formula	case	method	remark	oxygen-17 quadrupolar coupling C_Q [MHz]	quadrupolar asymmetry
amorphous InGaZnO4 (a-InGaZnO4)	O atom (bonded to 2 In, 1 Ga and 1 Zn; to 1 In, 1 Ga and 1 Zn without the defect; 2.84 Å from the defect) at interstitial H (charge -1; as H on metal; nearest metals Ga at 1.6 Å, Zn at 2.9 Å, Ga at 3.2 Å, In at 3.2 Å and Ga at 3.3 Å)	r2SCAN	such values missed their lab check; a learned potential made the glass; usually not the lowest form at this charge	4.58	0.88